Calculated properties

Formula  System  Theory  Remark  log10 of the net rate per site in s⁻¹ at 150 °C, ignoring competing reactions  log10 of the net rate per site in s⁻¹ at 250 °C, ignoring competing reactions  log10 of the net rate per site in s⁻¹ at 350 °C, ignoring competing reactions
a-SiO2 slab with 4.1 surface OH per nm²  reaction O-H* + RuO4 → O-RuO3(OH)* at a full inhibitor layer of methanesulfonic acid (bound by MeSO3H + OH* → CH3SO3* + H2O; 3.4 per nm²), less one molecule per cell,, in-plane cell area 1.45 nm², pressure of the gas 10 Pa  transition-state theory on r2SCAN+rVV10  not checked against measurements; one patch of a glass that a learned potential made; the product can fall back, so it assumes a further step that takes 1 s; the slab has a lower form; with estimated vibrations  -19.2  -17.9  -16.9